Calculated properties

[DFT-HSE06] ordered zinc-blende InGaAs2, interstitial silver (Ag(i)) diffusion, q = +1: 3D migration barrier = 0.37 eV
[DFT-r2SCAN] zinc-blende GaAs, interstitial phosphorus (P(i)) diffusion, q = -1: 3D migration barrier = 0.88 eV
[DFT-r2SCAN] β-Ga2O3 in C2/m, interstitial titanium (Ti(i)) diffusion, q = +4: migration energy (E_m) parallel to [0 0 1] = 0.81 eV, 3D migration energy E_m (upper bound) = 1.81 eV
[HSE06 on a learned potential's paths] rock-salt CdO, vacancy-mediated oxygen self-diffusion, ion charge: -2, path: the easiest: activation energy for migration = 1.20 eV
[DFT-HSE06] rock-salt MgO in Fm-3m, interstitial copper (Cu(i)) diffusion, q = +1: 3D migration barrier = 0.28 eV
[DFT-HSE06] θ-Al2O3 in C2/m, interstitial nickel (Ni(i)) diffusion, q = 0: migration energy (E_m) parallel to [0 1 0] = 0.48 eV
[HSE06 on a learned potential's paths] monoclinic Cu2SiS3, interstitial copper (Cu(i)) diffusion, ion charge: 1, path: the easiest: activation energy for migration = 0.17 eV
[RPA+ on r2SCAN's orbitals] rock-salt SrS, vacancy-mediated strontium self-diffusion, q = -2 (remark: not checked against measurements): migration barrier for the shortest hop (4.27 Å) = 1.97 eV
[RPA+ on r2SCAN's orbitals] zinc-blende ZnTe, interstitial copper (Cu(i)) diffusion, q = +1 (remark: this method missed its lab check): 3D migration barrier = 0.22 eV
[DFT-r2SCAN] rutile GeO2 in P4_2/mnm, interstitial ruthenium (Ru(i)) diffusion, q = +2: migration energy (E_m) parallel to [1 0 0] = 2.65 eV, 3D migration energy E_m (upper bound) = 2.76 eV
[DFT-r2SCAN] hexagonal La2O3, interstitial hydrogen (H(i)) diffusion, q = +1 (remark: this method missed its lab check): migration energy barrier E_m within the (0 0 1) plane = 0.45 eV
[r2SCAN+rVV10 on a learned potential's paths] Cd1 In1 P1 Se1 in R3m, interstitial selenium (Se(i)) diffusion, path: the easiest: activation energy for migration = 0.71 eV
[DFT-HSE06] Si2N2O in Cmc21, C migration by the interstitial mechanism, orthorhombic, charge -2: migration energy (E_m) parallel to [0 0 1] = 2.35 eV
[DFT-HSE06] AlAs in F-43m, C migration by the interstitial mechanism, zinc-blende, charge -2: 3D migration barrier = 1.02 eV
[DFT-r2SCAN] zinc-blende GaP in F-43m, interstitial tungsten (W(i)) diffusion, q = 0 (remark: If the spin changes on the way, to 2 unpaired electrons, the barrier in r2SCAN in the smaller cell could be as low as 2.00 eV; If the spin changes on the way, to 4 unpaired electrons, the barrier in r2SCAN could be as low as 1.76 eV; If the spin changes on the way, to 4 unpaired electrons, the barrier in HSE06 could be as low as 1.84 eV): 3D migration barrier = 2.24 eV
[DFT-HSE06] garnet Y3Al5O12, interstitial nitrogen (N(i)) diffusion, q = -1 (remark: this method missed its lab check): energy barrier to migration along [1 1 -1] = 1.06 eV